Computed values

tetragonal Hf2MnRh [P4/mmm] by rSCAN -> mean atomic volume 16.1 Å3/atom
rhombohedral Li2CdZnSb2 [R3m] by PBEsol -> C13 24.15 GPa, C33 88.83 GPa, C44 22.38 GPa, polycrystalline Poisson's ratio ν (Hill average) 0.261, longitudinal acoustic velocity (polycrystalline average) 3.841 km s⁻¹, isotropic aggregate V_S 2.183 km s⁻¹
Ba2Sc2O5 [P4/mmm], at 3 GPa by LAK -> calculated E_g^dir 1.922 eV
CaAg2La [Fm-3m] by PET-OMAD-S (machine-learned potential) -> K_0 48 GPa
tetragonal Cu3AlS4 [I-42m], +2.25% [001] uniaxial strain by PBEsol (remark: without LO-TO splitting) -> ω_max(Γ) 424 cm⁻¹
trigonal PbCd3S2Te2 [P3m1] by PBEsol -> mean atomic volume 31.1 Å3/atom
CaAl2Te4 [P4/nbm], +1% biaxial strain in the (001) plane, other dimensions held by r²SCAN (remark: without LO-TO splitting) -> ω_max(Γ) 369 cm⁻¹
tetragonal BaZnGeSi2 [I-4m2] by PBEsol -> lowest Γ-point phonon frequency excluding acoustic modes (imaginary reported as negative) 105.5 cm⁻¹, basal-plane resistivity due to electron-phonon scattering at 300 K 23.08 μΩ·cm, phonon-limited electrical resistivity ρ_c at 300 K 240.2 μΩ·cm, electron-phonon coupling constant λ 0.666, electron mean free path at 300 K 5.717 nm
cubic Y3HfO [Pm-3m] by PBEsol -> ħω_p (directional average) 3.419 eV, direction-averaged ρλ 13.07 10⁻¹⁶ Ω m², polycrystalline Poisson's ratio ν (Hill average) 0.287, longitudinal acoustic velocity (polycrystalline average) 4.409 km s⁻¹, isotropic aggregate V_S 2.409 km s⁻¹, Debye temperature from elastic constants 287.3 K
HgGeCl6 [R-3] by RS-DDH -> calculated energy gap 2.72 eV
tetragonal CaNbNO2 [P4mm] by HSE06 -> calculated E_g^dir 3.426 eV
tetragonal RhAu [I41/amd] by r2SCAN+D3(BJ) -> mean atomic volume 15.4 Å3/atom
Rb2AgInCl6 double perovskite [Fm-3m] by r2SCAN+D3(BJ) -> total (electronic + ionic) dielectric constant 10.8
Mg2TiGeSe6 [R3] by HSE06 -> formation energy per atom -0.89 eV/atom
L12 TaRh3 [Pm-3m] by LDA (remark: without LO-TO splitting) -> ω_max(Γ) 234 cm⁻¹
tetragonal CrMoPd8 [P4/m] by PBEsol+DMFT (remark: not the ground state) -> maximum dynamically screened moment of a d shell in the paramagnetic state 4.256 μ_B, maximum equal-time d-shell moment 4.357 μ_B
tetragonal Zr2TiSn [P4/mmm] by HSE06 -> density of electronic states g(E) within roughly 0.4 eV on either side of the Fermi level 0.902 states/eV per atom, highest zone-center phonon frequency of the computed cell 215.1 cm⁻¹
tetragonal Zr2AgCu [P4/mmm] by HSE06 -> calculated energy gap 0.00 eV
cubic LiZrIrPb [F-43m], with the lattice vectors of LiZrIrSn by HSE06 -> calculated energy gap 2.15 eV
Heusler YAu2In [Fm-3m] by WC -> lowest Γ-point phonon frequency excluding acoustic modes (imaginary reported as negative) 75.17 cm⁻¹
orthorhombic Ta2CN [Cmc21] by HSE06 (remark: doubtful: it includes the strain energy of another functional's geometry) -> formation energy per atom -0.79 eV/atom
rhombohedral Cd3ZnSeTe3 [R3m] by LDA -> formation energy per atom -0.41 eV/atom
tetragonal Cs2PtF4Cl2 [I4/mmm] by PBEsol -> mean atomic volume 22.8 Å3/atom
hexagonal GST-147, +2.4% strain along [1-100], no Poisson relaxation by HSE06 -> calculated energy gap 0.50 eV; vs lab value: GeSb4Te7 (amorphous): optical gap = 0.5 eV (film, optical transmission)
cubic YbCo2 [Fd-3m] by LDA (remark: 4f moments left out) -> net spin moment 0.42 μB/atom
monoclinic Rb2HOCl [P21/m] by r2SCAN+D3(BJ)-ATM -> ⟨ε_∞⟩ 2.342, long-wavelength index of refraction (isotropic average) 1.530
tetragonal Zn4GeSe5 [I4] by HSEsol (remark: without LO-TO splitting) -> ω_max(Γ) 204 cm⁻¹
tetragonal BaYF5 [P4/mmm], -2.25% biaxial strain parallel to (001) by r²SCAN -> lattice parameter a 3.772 Å, c lattice constant 6.759 Å, mass per unit volume 5.547 g/cm3, mean NN distance 2.382 Å, shortest bond length from F to its first coordination sphere 2.268 Å, longest F bond length in the first coordination shell 2.837 Å
low-cristobalite AlPO4 [C2221] by PBEsol -> total energy with respect to the Cmcm structure -41.81 meV per atom
tetragonal CaZrCu2 [P4/mmm] by PBEsol (remark: without LO-TO splitting) -> ω_max(Γ) 199 cm⁻¹
orthorhombic Na4TlI5 [Immm] by r²SCAN -> formation energy per atom -1.44 eV/atom
orthorhombic Bi2ZrO5 [Cmc21], with the lattice vectors of Bi2TiO5 by PET-OMat-S (machine-learned potential) (remark: without LO-TO splitting) -> ω_max(Γ) 775 cm⁻¹